water-induced Si–O bond scission in aqueous Si(OH)3-OSiH3 (a molecular model of SiO2), +4 explicit H2O, pure H2O, associative by ωB97M-V/SMD//B3LYP-D4 (remark: this method missed its lab check) => Gibbs energy of the reactant complex relative to the separated reactants (25 °C) 12.2 kJ/mol, Gibbs energy of the first transition state relative to the separated reactants (Si-O forms and 2 H transfers, 25 °C) 85.3 kJ/mol, Gibbs energy of the first intermediate relative to the separated reactants (adduct, 25 °C) 82.6 kJ/mol, Gibbs energy of the second intermediate relative to the separated reactants (adduct, 25 °C) 74.8 kJ/mol, Gibbs energy of the product complex relative to the separated reactants (25 °C) 27.1 kJ/mol